Simulation summary

bilayer of GaSe-type In2SSe (S-In-In-Se from the bottom) on InSe in AbbA AccA stacking, stacking notation starts at the bottom, capitals mark anions, common in-plane lattice imposed on the layers / HSE06-D3(BJ) on r2SCAN+rVV10 geometries (remark: not checked against measurements; sensitive to the layer spacing, which this method didn't relax) / energy relative to AbbA BaaB stacking 129.46 meV per unit cell